DFT results

compound, space group, theory, remark, Eg^dir − Eg (DD-r2SCANH) [eV]
CuIn5S8, F-43m, DD-r2SCANH with spin-orbit coupling, -, 0.07
SrCa(O2)2, P4/mmm, DD-r2SCANH with spin-orbit coupling, -, 0.00
monoclinic CaF4Mg, No. 14, DD-r2SCANH, -, 0.00
imiterite (Ag2HgS2), P21/c, DD-r2SCANH with spin-orbit coupling, -, 0.00
zircon-type erbium orthovanadate, -, DD-r2SCANH, 4f levels left out, 0.00
trigonal Ge2O7Pb2Rb2, No. 164, DD-r2SCANH with spin-orbit coupling, -, 0.25
cubic BaZrO3, Pm-3m, DD-r2SCANH with spin-orbit coupling, -, 0.23
kesterite Ag2Se4SiZn, -, DD-r2SCANH with spin-orbit coupling, -, 0.00
hexagonal AlBa2InO5, No. 194, DD-r2SCANH with spin-orbit coupling, -, 0.00
CaO6Si2Zn clinopyroxene, -, DD-r2SCANH with spin-orbit coupling, -, 0.21
rhombohedral AsCdInS, No. 160, DD-r2SCANH with spin-orbit coupling, -, 0.00
orthorhombic InLi5Se4, No. 59, DD-r2SCANH with spin-orbit coupling, -, 0.00